DFT results

compound	symmetry	system	theory	remark	result	lab value
O6 Pb2 Sn1 Ti1	P4mm, tetragonal	-	MACE-MPA-0 (machine-learned potential)	-	lowest q = 0 optical phonon frequency ν_opt (minus sign if imaginary) 26.06 cm^-1	-
RhGe	F-43m	-	GGA-PBE	-	D_calc 6.968 g/cm³; mean nearest-neighbour distance 2.386 Å; a-axis lattice constant 5.510 Å; minimum nearest-neighbour distance for Rh 2.386 Å	RhGe (Pnma): density 9.7 g/cm³ (experimental, not X-ray)
Zn2Ge	Fm-3m	-	LDA	without LO-TO splitting	top zone-centre optical mode 171 cm^-1	-
As1 Cr1 Ho1	Pnma, orthorhombic	-	GGA-PBE	-	cell volume per atom 18.8 A^3/atom	-
Al2 As5 Ga2 In1	I-4m2, tetragonal	(001) plane strained biaxially by +1%	r²SCAN+D3(BJ)	-	me* 0.08 m_e	-
Al3 As2 Ga3 Sb4	Cm, monoclinic	-	PET-OMat-S (machine-learned potential)	-	Debye temperature from elastic constants 279.8 K	-
O4 Ti1 W1	Pc, monoclinic	-	SevenNet-l3i5 (machine-learned potential)	-	polycrystalline shear modulus in the Voigt-Reuss-Hill approximation 63.87 GPa; Young's modulus (Voigt–Reuss–Hill average) 167.7 GPa; Poisson's ratio (Hill) 0.313; aggregate compressional wave velocity VP 5.577 km/s; transverse wave speed cT in a polycrystalline solid 2.909 km/s; Debye temperature from elastic constants 437.8 K	-
SiGe	P63/mmc	-	GFN1-xTB (tight binding)	-	lowest q = 0 optical phonon frequency ν_opt (minus sign if imaginary) 50.01 cm^-1	-